{"compound": "GeO2", "space_group": "C2/c", "method": "DFT (PBE)", "shortest distance from Ge to another atom [Å]": 1.737}